When aqueous [Ce(C6H6NO6)(H2O)5] (capped square antiprismatic, doublet, ligand bound by 1 amine N and 3 carboxyl O; ligand, in any protonation state: nitrilotriacetate) is calculated with ωB97M-V/SMD//B3LYP-D4 with 12 explicit outer waters, the total charge on the outer waters from IAO population analysis is -0.03 e.
When the aqueous [Hf(C6H4O2)(H2O)6]²⁺ ion (dodecahedral, singlet, ligand bound by 2 phenolic O; ligand, in any protonation state: catecholate) is calculated with ωB97M-V/SMD//B3LYP-D4 with 12 explicit outer waters, the total charge on the outer waters from IAO population analysis is 0.59 e.